Calculated properties

PET-OMat-S (machine-learned potential) predicts that CaMg₂Ag₂ (space group I4/mmm) ((100) plane strained biaxially by +1%) has an energy relative to the unstrained structure of 0.205 meV atom⁻¹ and a direction-averaged in-plane stress σ_ip (positive for tension) of 0.106 GPa.